[r2SCAN] m-hafnium oxide, Ti at the Hf position paired with an O monovacancy (Ti_{Hf}–V_{O}), charge +2, on the O site with 3 Hf at 2.04 to 2.14 Å (remark: such values missed their lab check, which had only other elements; the frozen core may make Hf's shifts 10 to 20% too large): initial-state Hf 4f binding-energy shift from the perfect crystal (one atom 2.8 Å from the defect's centre) = 0.54 eV, initial-state Hf 4f binding-energy shift from the perfect crystal (one atom 3.3 Å from the defect's centre) = 0.51 eV, initial-state Hf 4f binding-energy shift from the perfect crystal (one atom 3.8 Å from the defect's centre, the lower in value of 2 sorts there) = 0.34 eV, initial-state Hf 4f binding-energy shift from the perfect crystal (one atom 3.8 Å from the defect's centre, the higher in value of 2 sorts there) = 0.60 eV, initial-state Hf 4f binding-energy shift from the perfect crystal (one atom 4.4 Å from the defect's centre) = 0.18 eV